DFT results

We ran HSE06 on a (Si2Ga)≡N• dangling bond near the Si3N4/polar Al0.25Ga0.75N interfaces (1.1 Å into the amorphous Si3N4 from interface 1, the metal face, (0001), of Al0.25Ga0.75N against Si3N4) (remark: one site in one model) and found that its total spin moment in charge state 0 is 1 μB, its length of the shortest bond formed by the N atom, with Si, charge state 0 is 1.801 Å, its q_IAO(N), charge state 0 is -0.76 e and its maximum Hirshfeld spin moment on a single atom (N), charge state 0 is 0.59 μB. When an O vacancy with added H near the interface of amorphous SiO2 on amorphous InGaZnO4 (model 2) (5.7 Å into the amorphous SiO2 from interface 1) is calculated with HSE06 (remark: one site in one model), the total spin moment in charge state 0 is 1 μB, the length of the shortest bond formed by the H atom, with Si, charge state 0 is 1.45 Å, the q_IAO(H), charge state 0 is -0.18 e and the maximum Hirshfeld spin moment on a single atom (Si), charge state 0 is 0.66 μB. When interstitial H near the interfaces of the Si(001)/SiO2/Hf0.5Zr0.5O2 stack (in a-SiO2 at a distance of 1.6 Å from interface 1, where the upper Si(001) surface meets SiO2, attached to 1 Si when q = +1 and 1 Si when q = -1) is calculated with HSE06 (remark: one site in one model; its depth differs with its charge), the total spin moment in charge state -1 is 0.00 μB, the length of the shortest bond formed by the H atom, with Si, charge state -1 is 1.446 Å and the q_IAO(H), charge state -1 is -0.16 e. When oxygen vacancy (V_O) in the vicinity of the Al2O3/Al0.25Ga0.75N(0001) interface (3.2 Å from the N-face Al0.25Ga0.75N (000-1) interface (interface 2) into the amorphous Al2O3, bonded to 3 Al) is calculated with HSE06 (remark: one site in one model), the total spin moment in charge state +2 is 0.00 μB and the shortest Al–Al internuclear distance across the vacancy with defect charge q = +2 is 4.21 Å. When oxygen vacancy (V_O) in the vicinity of the Al2O3/GaN(0001) interface (2.7 Å from the Ga-face GaN (0001) interface (interface 1) into the amorphous Al2O3, bonded to 3 Al) is calculated with HSE06 (remark: one site in one model), the total spin moment in charge state 0 is 0.00 μB and the shortest Al–Al internuclear distance across the vacancy with defect charge q = 0 is 2.58 Å. We ran HSE06 on near-interface Ge_In plus H in an a-HfO2/a-In2O3 stack (in the amorphous In2O3, 3.1 Å away from interface 1) (remark: one site in one model) and found that its total spin moment in charge state +2 is 0.00 μB. We ran HSE06 on O-deficient site (V_O) with added N close to the a-Al2O3/a-InGaZn4O7 interface (in the amorphous InGaZn4O7, 6.4 Å away from interface 1) (remark: one site in one model) and found that its total spin moment in charge state +1 is 0.00 μB, its length of the shortest bond formed by the N atom, with O, charge state +1 is 1.454 Å and its q_IAO(N), charge state +1 is -0.56 e. When near-interfacial H_i defect in an a-HfO2/a-SiO2 stack (d = 2.5 Å from interface 2 into a-SiO2, bonding: 1 O (q = +1), 1 Si (q = -1)) is calculated with HSE06 (remark: one site in one model; the H stays a proton, with its electrons on the stack's own atoms), the total spin moment in charge state 0 is 1 μB, the length of the shortest bond formed by the H atom, with O, charge state 0 is 0.970 Å, the q_IAO(H), charge state 0 is 0.42 e and the maximum Hirshfeld spin moment on a single atom (Si), charge state 0 is 0.69 μB. When near-interfacial H_i defect in an a-Al2O3/a-In3GaZn2O8 stack (site in a-In3GaZn2O8 at 2.8 Å from interface no. 1, bound to 1 O in the +1 state and to 1 In plus 1 Zn in the -1 state) is calculated with HSE06 (remark: one site in one model; its depth differs with its charge), the total spin moment in charge state +1 is 0.00 μB, the length of the shortest bond formed by the H atom, with O, charge state +1 is 0.968 Å and the q_IAO(H), charge state +1 is 0.39 e. We ran HSE06 on near-interfacial H_i defect in an a-Al2O3/a-InGa3Zn2O8 stack (d = 1.9 Å from interface 1 into a-Al2O3, bonding: 1 O (q = +1), 1 Ga (q = -1)) (remark: one site in one model; its depth differs with its charge) and found that its total spin moment in charge state -1 is 0.00 μB, its length of the shortest bond formed by the H atom, with Ga, charge state -1 is 1.502 Å and its q_IAO(H), charge state -1 is -0.12 e. We ran HSE06 on a C dangling bond (backed by three Si) with added NH2 near the interface of SiO2 on the polar faces of 4H-SiC (0.9 Å into the 4H-SiC from interface 2, the C face, (000-1), of 4H-SiC against SiO2) (remark: one site in one model) and found that its total spin moment in charge state +1 is 1 μB and its maximum Hirshfeld spin moment on a single atom (N), charge state +1 is 0.43 μB. We ran HSE06 on a Ga dangling bond (backed by three N) near the interface of SiO2 on GaN(1-100) (0.6 Å into the GaN from interface 1) (remark: one site in one model) and found that its total spin moment in charge state +1 is 0.00 μB, its length of the shortest bond formed by the Ga atom, with N, charge state +1 is 1.862 Å and its q_IAO(Ga), charge state +1 is 0.99 e. We ran HSE06 on a Si dangling bond (backed by three Si, a model of the Pb1 centre) with N in place of the Si near the interface of Si4O5N2 on a Si(001) substrate (1.1 Å deep in Si, measured from interface 2) (remark: one site in one model) and found that its total spin moment in charge state +1 is 1 μB, its length of the shortest bond formed by the N atom, with Si, charge state +1 is 1.7 Å, its q_IAO(N), charge state +1 is -0.87 e and its maximum Hirshfeld spin moment on a single atom (N), charge state +1 is 0.42 μB. We ran HSE06-D3(BJ) on r2SCAN+rVV10 geometries on one NO molecule on free-standing monolayer h-BN with a triangular nine-atom hole (six B and three N) whose 9 rim atoms each carry one H (at the transition state for passing through) and found that its total m_spin is 1 μB and its calculated Γ-point band gap (96-atom sheet supercell) is 2.05 eV. When oxygen vacancy with 2 incorporated fluorine atoms near the interface of amorphous HfO2 on amorphous In3GaZn2O8 (in the amorphous In3GaZn2O8, 0.5 Å away from interface 1) is calculated with HSE06 (remark: one site in one model), the total spin moment in charge state 0 is 0.00 μB. When O2-for-S substitution in a free-standing octahedral (1T) ZrS2 monolayer is calculated with HSE06 (remark: the same atoms are lower as another defect; such sites, shapes and spins missed their lab check), the net spin magnetic moment (q = +2) is 0.0 μB, the net spin magnetic moment (q = +1) is 1 μB, the net spin magnetic moment (q = 0) is 0.0 μB and the net spin magnetic moment (q = -2) is 0.0 μB. We ran HSE06 on a Zn vacancy with added 2 H near the interface of amorphous HfO2 on amorphous InGaZn4O7 (in the amorphous InGaZn4O7, 2.2 Å away from interface 1) (remark: one site in one model) and found that its total spin moment in charge state 0 is 0.00 μB. We ran HSE06 on interstitial H near the interface of Si3N4 on Si(001) (0.3 Å into the Si from interface 2, bonded to 1 N at charge +1, bonded to 1 N at charge -1) (remark: one site in one model; the H stays a proton, with its electrons on the stack's own atoms) and found that its total spin moment in charge state 0 is 1 μB, its length of the shortest bond formed by the H atom, with N, charge state 0 is 1.014 Å, its q_IAO(H), charge state 0 is 0.30 e and its maximum Hirshfeld spin moment on a single atom (Si), charge state 0 is 0.44 μB. When single Ti adatom on a freestanding 1T-SnSe2 monolayer is calculated with HSE06 (remark: the same atoms are lower as another defect; such sites, shapes and spins missed their lab check), the net spin magnetic moment (q = +2) is 0.0 μB, the separation between the Ti atom and its closest neighbour, Se, for q = +2 is 2.38 Å, the h_Ti above the outer atomic plane (q = +2) is 0.54 Å, the atomic charge of Ti by Bader partitioning, total charge +2 is 1.55 e, the net spin magnetic moment (q = +1) is 1 μB and the separation between the Ti atom and its closest neighbour, Se, for q = +1 is 2.37 Å. When interstitial hydrogen near the interface of a pseudomorphic Si0.75Ge0.25 layer on Si(001) (in the Si0.75Ge0.25, 4.1 Å from interface 1, relaxed at charge +1 with bonds to 1 Ge + 1 Si and at charge -1 with bonds to 1 Si) is calculated with HSE06 (remark: one site in one model), the total spin moment in charge state +1 is 0.00 μB, the length of the shortest bond formed by the H atom, with Si, charge state +1 is 1.56 Å and the q_IAO(H), charge state +1 is -0.12 e. We ran HSE06 on an interstitial H atom close to the interface of a-Al2O3 with bixbyite-type In2O3(001) (7.3 Å into the bixbyite In2O3 from interface 1, bonded to 1 O at charge +1, bonded to 2 In at charge -1) (remark: one site in one model) and found that its total spin moment in charge state -1 is 0.00 μB, its length of the shortest bond formed by the H atom, with In, charge state -1 is 2.054 Å and its q_IAO(H), charge state -1 is -0.25 e. When a Si dangling bond (backed by three Si, a model of the Pb1 centre) near the interface of SiO2 on a Si(001) substrate (0.7 Å deep in Si, measured from interface 2) is calculated with HSE06 (remark: one site in one model), the total spin moment in charge state +1 is 0.00 μB, the nearest-neighbor distance of the Si atom, to Si, charge state +1 is 2.3 Å and the q_IAO(Si), charge state +1 is 0.15 e. When a vacant N site near the interface of SiO2 on Si3N4 (site in the amorphous Si3N4 film, 1.8 Å off interface 1, CN = 3 (Si)) is calculated with HSE06 (remark: one site in one model; the defect moves or rebonds away from this site), the total spin moment in charge state 0 is 1 μB, the shortest Si–Si internuclear distance across the vacancy with defect charge q = 0 is 2.93 Å and the maximum Hirshfeld spin moment on a single atom (Si), charge state 0 is 0.48 μB. We ran HSE06 on S_Mo point defect in 1L Janus MoSSe (2H), free-standing (remark: such sites, shapes and spins missed their lab check) and found that its net spin magnetic moment (q = +1) is 1 μB, its net spin magnetic moment (q = 0) is 0.0 μB, its net spin magnetic moment (q = -1) is 1 μB and its net spin magnetic moment (q = -2) is 0.0 μB.